First-principles data

Q: What does B3LYP-D4/C-PCM with no outer waters give for [WO<sub>2</sub>(C<sub>2</sub>H<sub>3</sub>O<sub>2</sub>)<sub>2</sub>(OH)<sub>2</sub>]²⁻(aq) (distorted octahedral, singlet, ligand bound by 2 carboxyl O; ligand, in any protonation state: acetate)?
A: The shortest bond length from W to the ligand's carboxyl O is 2.233 Å, the longest bond length from W to the ligand's carboxyl O is 2.278 Å, the bond length from W to oxo is 1.754 Å, the shortest bond length from W to hydroxide is 1.933 Å and the longest bond length from W to hydroxide is 1.971 Å.

Q: What does B3LYP-D4/C-PCM with no outer waters give for [WO<sub>2</sub>(C<sub>2</sub>H<sub>4</sub>NO<sub>2</sub>)(C<sub>2</sub>H<sub>5</sub>NO<sub>2</sub>)(OH)] in water (distorted octahedral, singlet, ligand bound by 1 amine N and 2 carboxyl O, protonated at amine N; ligand, in any protonation state: glycinate)?
A: The shortest bond length from W to the ligand's carboxyl O is 2.048 Å, the longest bond length from W to the ligand's carboxyl O is 2.208 Å, the bond length from W to the ligand's amine N is 2.358 Å, the shortest bond length from W to oxo is 1.739 Å, the longest bond length from W to oxo is 1.745 Å and the bond length from W to hydroxide is 1.923 Å.